Within r2SCAN, Cd1 O1 (Fm-3m) is found to have a unit cell dimension a of 4.724 angstrom. When it is measured, a = 4.695 Å (cubic). Mo1 N2 Nb1 (11-20) (P-6m2) (7.4 Å slab) was studied in AM05, where its electron work function equals 3.8 eV. The (001) surface of Al (Fm-3m) (22.1 Å film) was studied in r2SCAN+D3(BJ), where its mean density of states in a window of roughly ±0.2 eV centred on EF equals 0.347 states/eV per atom. orthorhombic perovskite SrHfO3 (100) (Pnma) (11.6 Å slab) was studied in PBEsol, where its VBM depth below vacuum equals 5.9 eV.